[BEEF-vdW] FPuS [P4/nmm] (remark: doubtful): near-Fermi-level density of states (DOS, window half-width ≈ 0.4 eV) = 1.349 states/eV per atom, degree of spin polarisation around EF = 100 %
[HSE06 hybrid DFT] hexagonal zirconium monoxide, substitutional Ag on the Zr site (6-fold site), sublattice concentration 1/18: near-Fermi-level density of states (DOS, window half-width ≈ 0.4 eV) = 0.195 states/eV per atom
[HSEsol] S5Se3TaW3 [P3m1]: near-Fermi-level density of states (DOS, window half-width ≈ 0.4 eV) = 0.155 states/eV per atom
[DFT (PBEsol)] ScCu5Ga7 [Cm], Si substituting for Ga (next to 4 Cu, 9 Ga and 1 Sc), 1 in 14: near-Fermi-level density of states (DOS, window half-width ≈ 0.4 eV) = 0.266 states/eV per atom